DFT results

| Compound | Symmetry | System | Method | Remark | Result |
|---|---|---|---|---|---|
| α-aluminum(III) oxide | - | $\mathrm{Ag_{i}}$, total magnetic moment 1 μB for q = +2 and 0 μB for q = +1 | DD-r2SCAN | the same atoms are lower as another defect | (+1/+2) thermodynamic transition level above the valence band edge 2.88 eV; (+1/+2) thermodynamic transition level below the conduction band edge 7.27 eV |
| 4H-carborundum | - | $\mathrm{V_{Si}}$–$\mathrm{Ga_{Si}}$ center, hexagonal–hexagonal Si site pair, spin magnetic moment per defect of 2 μB at charge -1 and 3 μB at charge -2 | HSE06 hybrid DFT | the same atoms are lower as another defect; the spin is unsure; may be a broken-symmetry spin state; the pair isn't bound at some charges | (−2/−1) thermodynamic transition level above the valence band edge 1.74 eV; (−2/−1) thermodynamic transition level below the conduction band edge 1.40 eV |
| monoclinic HfO2 | P21/c | Ti on Hf's site next to interstitial N, net spin 0 μB at charge +3 and 1 μB at charge +2, in a metastable form at charge +3 | DD-r2SCAN | - | (+2/+3) thermodynamic transition level above the valence band edge 1.55 eV; (+2/+3) thermodynamic transition level below the conduction band edge 5.03 eV |